HSE run on Tl₅Nb₂S₄Cl₉ in Immm, orthorhombic, thallium-site tin (Sn(Tl)) (6-fold site), site fraction 1/10 finished: substitutional energy = 2.2 eV